{"formula": "amorphous phase of In-Ga-Zn-O with 3:2:1 cation stoichiometry", "case": "Ga atom (with a share of the trapped electrons; neighbours O at 1.86, 1.87 and 1.89 Å; nearest metal In at 2.53 Å; 1.68 Å from the defect) at an O vacancy holding one H (charge -1; as H on metal; the missing O was bonded to 2 In and 1 Ga; nearest metals Ga at 1.7 Å, In at 1.8 Å, In at 2.2 Å, Ga at 3.1 Å and Ga at 3.4 Å)", "xc": "r²SCAN", "remark": "such values missed their lab check; a learned potential made the glass; it may ionize in a larger cell; metals trap two of the electrons, and in HSE06 such forms are almost never as stable as charge +1", "quadrupole coupling C_Q of ⁷¹Ga [MHz]": -11.1, "field-gradient asymmetry η": 0.25}
{"formula": "a-InGaO (In:Ga = 1:5)", "case": "Ga atom (bonded to 4 O; 2.84 Å from the defect) at an O vacancy (charge +2; the missing O was bonded to 3 Ga; nearest metals Ga at 2.1 Å, Ga at 2.5 Å, Ga at 2.8 Å, Ga at 3.1 Å and Ga at 3.2 Å)", "xc": "HSE06 on r2SCAN geometries", "remark": "such values missed their lab check; a learned potential made the glass; the sign means little, as η is near 1", "quadrupole coupling C_Q of ⁷¹Ga [MHz]": 14.2}